First-principles data

compound	symmetry	system	method	remark	formation enthalpy [eV]
ordered Ta<sub>0.5</sub>Nb<sub>0.5</sub>N	Imm2, orthorhombic	neutral Nb vacancy defect (Vac<sub>Nb</sub>), 32 atoms per supercell, pure elements as reference	DFT-r2SCAN	doubtful: it includes the strain energy of another functional's geometry	3.50
B<sub>2</sub>NP	Cm, monoclinic	neutral B vacancy defect (Vac<sub>B</sub>) (site 6 of 6), 24 atoms per supercell, pure elements as reference	WC	doubtful: it includes the strain energy of another functional's geometry	2.70
HfSSe	P3m1	neutral Hf vacancy (site 1 of 4), 36-atom cell, from the pure elements	PBE+D3(BJ)	-	7.31
C15 CaIr2	Fd-3m	neutral Ir-on-Ca antisite, 24-atom cell, Ca-rich	DFT-r2SCAN	doubtful: it includes the strain energy of another functional's geometry	4.47
Hf4TiS2Se8	P3m1	neutral Ti-on-Hf antisite (site 1 of 4), 45-atom cell, from the pure elements	r2SCAN+D3(BJ)-ATM	doubtful: it includes the strain energy of another functional's geometry	0.79
ordered HfTa<sub>0.5</sub>Nb<sub>0.5</sub>N<sub>2</sub>	P3m1, trigonal	neutral Nb vacancy defect (Vac<sub>Nb</sub>), 32 atoms per supercell, pure elements as reference	PET-OMat-S (machine-learned potential)	-	1.83
ordered CdSe<sub>0.75</sub>S<sub>0.25</sub>	P-43m, cubic	neutral Se vacancy defect (Vac<sub>Se</sub>), 32 atoms per supercell, pure elements as reference	PBEsol+D3	doubtful: it includes the strain energy of another functional's geometry	3.10
Al4SnO8	C2/m	neutral O vacancy (next to 3 Al), 26-atom cell, from the pure elements	PBE+D3(BJ)	doubtful: it includes the strain energy of another functional's geometry	6.28
AlGaO<sub>3</sub>	R3c, rhombohedral	neutral Al vacancy defect (Vac<sub>Al</sub>), 40 atoms per supercell, pure elements as reference	DFT-PBE	doubtful: it includes the strain energy of another functional's geometry	12.13
ordered Ba<sub>0.5</sub>Sr<sub>0.5</sub>NbO<sub>3</sub>	P4/mmm, tetragonal	neutral O vacancy defect (Vac<sub>O</sub>) (6-fold site), 30 atoms per supercell, pure elements as reference	WC	doubtful: it includes the strain energy of another functional's geometry	6.60
C15 MgCu<sub>2</sub>	-	neutral Mg-on-Cu antisite defect (Mg<sub>Cu</sub>), Cu-rich environment, 24 atoms per supercell	vdW-DF2	doubtful: it includes the strain energy of another functional's geometry	1.15
ordered Hf<sub>0.75</sub>Zr<sub>0.25</sub>O<sub>2</sub>	I-42m, tetragonal	neutral Zr self-interstitial (Zr<sub>i</sub>), 24 atoms per supercell, pure elements as reference	optB88-vdW	doubtful: it includes the strain energy of another functional's geometry	4.10
CdInAlO<sub>4</sub>	Imma, orthorhombic	neutral Al self-interstitial (Al<sub>i</sub>), 28 atoms per supercell, pure elements as reference	PET-OMat-S+D3(BJ) (machine-learned potential)	-	0.84
1T-platinum(IV) selenide	P-3m1, trigonal	neutral Se vacancy defect (Vac<sub>Se</sub>), Pt-rich chemical potentials, 27 atoms per supercell, biaxial ε<sub>∥</sub> = -2% in (0001)	PET-OMat-S (machine-learned potential)	doubtful: it includes the strain energy of another functional's geometry	1.00
A15 trimolybdenum silicide	Pm-3n, cubic	neutral Mo-on-Si antisite defect (Mo<sub>Si</sub>), Si-rich environment, 32 atoms per supercell	PET-OMAD-S (machine-learned potential)	-	2.62
Si<sub>2</sub>CGe	P6<sub>3</sub>mc, hexagonal	neutral Si-on-C antisite defect (Si<sub>C</sub>), 32 atoms per supercell, pure elements as reference	PET-OMat-S (machine-learned potential)	-	-0.08
CdZnO2	P3m1	neutral Cd vacancy (site 1 of 3), 36-atom cell, from the pure elements	PET-OMat-S (machine-learned potential)	-	4.62
Ti4BNS2	P-3m1, trigonal	Vac(Ti)⁰ defect (6-fold site), 32-atom simulation cell, with respect to the elemental phases	PET-OMAD-S (machine-learned potential)	-	5.07
GaSe (gallium(II) selenide)	-	neutral Ga-on-Se antisite defect (Ga<sub>Se</sub>) in a sheet, Ga-rich environment, 36 atoms per supercell	DFT-PBE	-	1.78
Rb2Zr3OF12	R-3m	neutral Rb interstitial, 36-atom cell, from the pure elements	PET-OMat-S (machine-learned potential)	-	-0.44
ordered Mg<sub>0.8</sub>Zn<sub>0.2</sub>O	R-3m, rhombohedral	neutral Mg vacancy defect (Vac<sub>Mg</sub>) (site 1 of 2), 40 atoms per supercell, pure elements as reference	SevenNet-l3i5+D3(BJ) (machine-learned potential)	-	7.96
ordered TiSi<sub>0.75</sub>Ge<sub>0.25</sub>	Fmmm, orthorhombic	neutral Ge vacancy defect (Vac<sub>Ge</sub>), 32 atoms per supercell, pure elements as reference	DFT-PBE	-	1.79
ordered Sc<sub>0.5</sub>In<sub>0.5</sub>N	Amm2, orthorhombic	neutral In vacancy defect (Vac<sub>In</sub>) (site 3 of 3), 24 atoms per supercell, pure elements as reference	DFT-PBE	-	4.11
Bi2Te2Se	-	neutral Bi-on-Te antisite in a sheet, under -1% of biaxial strain in its plane, 35-atom cell, from the pure elements	DFT-PBEsol	-	1.31
Mg6Zn2BN	P4/mmm	neutral Zn vacancy, 40-atom cell, from the pure elements	DFT-PBEsol	doubtful: it includes the strain energy of another functional's geometry	0.30
Ga<sub>2</sub>Al<sub>5</sub>As<sub>5</sub>Sb<sub>2</sub>	R3m, rhombohedral	neutral Sb-on-Al antisite defect (Sb<sub>Al</sub>) (site 3 of 5), 42 atoms per supercell, pure elements as reference	DFT (LDA)	doubtful: it includes the strain energy of another functional's geometry	2.29
ScInO<sub>3</sub>	R32, rhombohedral	neutral Sc vacancy defect (Vac<sub>Sc</sub>), 40 atoms per supercell, pure elements as reference	r2SCAN+rVV10	-	14.67
Li<sub>7</sub>Pb<sub>2</sub>	Cmmm, orthorhombic	neutral Li vacancy defect (Vac<sub>Li</sub>) (site 1 of 6), Pb-rich environment, 36 atoms per supercell	DFT-r2SCAN	-	0.24
ordered Sn<sub>0.125</sub>Si<sub>0.875</sub>C	F-43m, cubic	neutral C vacancy defect (Vac<sub>C</sub>) (next to 3 Si and 1 Sn), 32 atoms per supercell, pure elements as reference	DFT-r2SCAN	doubtful: it includes the strain energy of another functional's geometry	2.54
GeC<sub>7</sub>	P-43m, cubic	neutral C-on-Ge antisite defect (C<sub>Ge</sub>), Ge-rich environment, 64 atoms per supercell	DFT-PBEsol	doubtful: it includes the strain energy of another functional's geometry	-4.76
InAlO3	P63/mmc	neutral Al vacancy, 30-atom cell, from the pure elements	MACE-MPA-0+D3(BJ) (machine-learned potential)	-	11.66
ordered Ga<sub>0.4</sub>In<sub>0.6</sub>As	Cm, monoclinic	neutral As vacancy defect (Vac<sub>As</sub>) (site 4 of 5), 40 atoms per supercell, pure elements as reference	PBEsol+D3(BJ)	doubtful: it includes the strain energy of another functional's geometry	2.72